Computed values

compound; system; functional; remark; result
amorphous In-Ga-Zn-O (In:Ga:Zn = 2:3:1); "Ga atom (bonded to 4 O; 3.62 Å from the defect) at an O vacancy (charge 0; the missing O was bonded to 2 In, 1 Ga and 1 Zn; nearest metals Zn at 1.6 Å, Ga at 1.7 Å, In at 2.4 Å, In at 2.6 Å and In at 3.5 Å)"; HSE06 on r²SCAN geometries; "such values missed their lab check; a learned potential made the glass"; ⁷¹Ga QCC (C_Q) -7.7 MHz
amorphous Ga-Zn oxide (Ga:Zn = 1:1); "Ga atom (bonded to 4 O; 3.82 Å from the defect) at an O vacancy holding one H (charge +1; as H on metal; the missing O was bonded to 2 Ga and 1 Zn; nearest metals Ga at 1.8 Å, Zn at 2.1 Å, Ga at 2.8 Å, Zn at 2.9 Å and Ga at 3.2 Å)"; HSE06 on r²SCAN geometries; "such values missed their lab check; a learned potential made the glass"; ⁷¹Ga QCC (C_Q) -13.6 MHz
a-Ga-Zn-O (cation ratio Ga:Zn = 2:1); Ga atom (bonded to 4 O at 1.81 to 1.87 Å) (the higher in coupling of 2 such), quenched structure 7, no defects; HSE06 on r²SCAN geometries; "such values missed their lab check; a learned potential made the glass"; ⁷¹Ga QCC (C_Q) 12.9 MHz
amorphous Ga2O3; "Ga atom (bonded to 4 O; 3.00 Å from the defect) at interstitial H (charge +1; as a hydroxyl; nearest metals Ga at 2.3 Å, Ga at 2.4 Å, Ga at 2.7 Å, Ga at 2.7 Å and Ga at 3.0 Å)"; HSE06 on r²SCAN geometries; "such values missed their lab check; a learned potential made the glass"; ⁷¹Ga QCC (C_Q) 15.0 MHz
a-Ga-Zn-O (cation ratio Ga:Zn = 5:1); "Ga atom (bonded to 6 O; to 5 O without the defect; 2.47 Å from the defect) at interstitial H (charge -1; as a hydroxyl; nearest metals Ga at 2.4 Å, Ga at 2.5 Å, Ga at 2.8 Å, Ga at 3.0 Å and Ga at 3.2 Å)"; HSE06 on r²SCAN geometries; "such values missed their lab check; a learned potential made the glass; metals trap two of the electrons; includes a lasting rearrangement of the glass; the sign means little, as η is near 1"; ⁷¹Ga QCC (C_Q) -11.1 MHz
a-In-Ga-O (cation ratio In:Ga = 1:5); Ga atom (bonded to 5 O at 1.80 to 2.08 Å), quenched structure 5, no defects; HSE06 on r²SCAN geometries; "such values missed their lab check; a learned potential made the glass"; ⁷¹Ga QCC (C_Q) -30.5 MHz
InGaZnO4 with an amorphous structure; "Ga atom (bonded to 4 O; 3.70 Å from the defect) at an O vacancy holding one H (charge -1; as H on metal; the missing O was bonded to 1 Ga and 3 Zn; nearest metals Zn at 1.6 Å, Zn at 1.8 Å, Ga at 1.9 Å, Zn at 2.0 Å and In at 3.4 Å)"; DFT-r2SCAN; "such values missed their lab check; a learned potential made the glass; metals trap two of the electrons, and in HSE06 such forms are almost never as stable as charge +1"; "⁷¹Ga QCC (C_Q) 9.6 MHz; η_Q 0.60"
a-In-Ga-O (cation ratio In:Ga = 1:1); "Ga atom (bonded to 4 O; to 5 O without the defect; 2.04 Å from the defect) at an O vacancy (charge 0; the missing O was bonded to 2 In and 2 Ga; nearest metals In at 2.0 Å, Ga at 2.0 Å, Ga at 2.4 Å, In at 2.9 Å and In at 3.4 Å)"; LAK on r²SCAN geometries; "such values missed their lab check; a learned potential made the glass"; ⁷¹Ga QCC (C_Q) 13.5 MHz
a-Ga-Zn-O (cation ratio Ga:Zn = 1:2); "Ga atom (bonded to 4 O; to 5 O without the defect; 2.42 Å from the defect) at an O vacancy (charge 0; the missing O was bonded to 3 Ga; nearest metals Ga at 1.4 Å, Ga at 1.7 Å, Ga at 2.4 Å, Zn at 3.4 Å and Zn at 3.7 Å)"; HSE06 on r²SCAN geometries; "such values missed their lab check; a learned potential made the glass; includes a lasting rearrangement of the glass"; ⁷¹Ga QCC (C_Q) -22.9 MHz
amorphous In-Ga-Zn-O (In:Ga:Zn = 1:2:1); "Ga atom (bonded to 5 O; 2.60 Å from the defect) at an O vacancy (charge +2; the missing O was bonded to 1 In and 3 Ga; nearest metals In at 2.0 Å, Ga at 2.3 Å, Ga at 2.3 Å, Ga at 2.6 Å and Ga at 3.4 Å)"; DFT-r2SCAN; "such values missed their lab check; a learned potential made the glass; includes a lasting rearrangement of the glass"; "⁷¹Ga QCC (C_Q) 19.1 MHz; η_Q 0.41"
a-In-Ga-O (cation ratio In:Ga = 2:1); "Ga atom (bonded to 4 O; 3.61 Å from the defect) (the lower in coupling of 2 such) at an O vacancy holding two H (charge +2; as one H on metal and a hydroxyl; the missing O was bonded to 4 In; nearest metals In at 2.1 Å, In at 2.2 Å, In at 2.5 Å, In at 2.6 Å and Ga at 3.6 Å)"; HSE06 on r²SCAN geometries; "such values missed their lab check; a learned potential made the glass"; ⁷¹Ga QCC (C_Q) 22.6 MHz
amorphous In-Ga-Zn-O (In:Ga:Zn = 2:1:3); "Ga atom (bonded to 4 O; to 5 O without the defect; 2.61 Å from the defect) at interstitial H (charge -1; as a hydroxyl; nearest metals Zn at 2.4 Å, Ga at 2.5 Å, Ga at 2.5 Å, Ga at 2.6 Å and Zn at 3.3 Å)"; DFT-r2SCAN; "such values missed their lab check; a learned potential made the glass; metals trap two of the electrons, and in HSE06 such forms are almost never as stable as charge +1; includes a lasting rearrangement of the glass"; "⁷¹Ga QCC (C_Q) -11.4 MHz; η_Q 0.89"
amorphous In-Ga-Zn-O (In:Ga:Zn = 1:3:6); "Ga atom (bonded to 4 O; to 5 O without the defect; 3.78 Å from the defect) at an O vacancy (charge +2; the missing O was bonded to 3 In and 1 Zn; nearest metals Zn at 2.4 Å, In at 2.4 Å, In at 2.5 Å, In at 2.7 Å and In at 2.9 Å)"; LAK on r²SCAN geometries; "such values missed their lab check; a learned potential made the glass; includes a lasting rearrangement of the glass"; ⁷¹Ga QCC (C_Q) 20.6 MHz
amorphous In-Ga-Zn-O (In:Ga:Zn = 1:4:1); "Ga atom (bonded to 4 O; 3.17 Å from the defect) at interstitial H (charge +1; as a hydroxyl; nearest metals Ga at 2.3 Å, Ga at 2.6 Å, In at 2.7 Å, Zn at 3.0 Å and Ga at 3.2 Å)"; HSE06 on r²SCAN geometries; "such values missed their lab check; a learned potential made the glass"; ⁷¹Ga QCC (C_Q) -18.0 MHz
amorphous In-Ga oxide (In:Ga = 1:2); "Ga atom (bonded to 5 O; 3.97 Å from the defect) at an O vacancy (charge +2; the missing O was bonded to 3 Ga; nearest metals Ga at 1.8 Å, Ga at 2.1 Å, Ga at 2.8 Å, In at 3.1 Å and Ga at 3.5 Å)"; DFT-r2SCAN; "such values missed their lab check; a learned potential made the glass"; "⁷¹Ga QCC (C_Q) -24.3 MHz; η_Q 0.53"
a-In-Ga-O (cation ratio In:Ga = 3:1); "Ga atom (bonded to 5 O; 2.56 Å from the defect) at interstitial H (charge -1; as H on metal; nearest metals Ga at 1.7 Å, In at 2.0 Å, Ga at 2.6 Å, In at 3.6 Å and Ga at 3.7 Å)"; HSE06 on r²SCAN geometries; "such values missed their lab check; a learned potential made the glass; usually not the lowest form at this charge"; ⁷¹Ga QCC (C_Q) -27.8 MHz